cubic Co (space group Fm-3m, No. 225) was studied in MACE-MPA-0 (machine-learned potential), where its longitudinal speed of sound in a polycrystal equals 6.216 km/s, its transverse speed of sound in a polycrystal equals 3.428 km/s and its elastic Debye temperature equals 513.0 K. When it is measured, the Debye temperature is 410 K (cubic). When Co (P63/mmc) is measured, the longitudinal speed of sound is 5.73 km/s (298 K) and the transverse speed of sound is 3000 m/s.
monoclinic Hf1 O4 Ti1 (space group P2_1, No. 4) was studied in LDA (remark: doubtful), where its mean electron mass equals 2.20 m_e.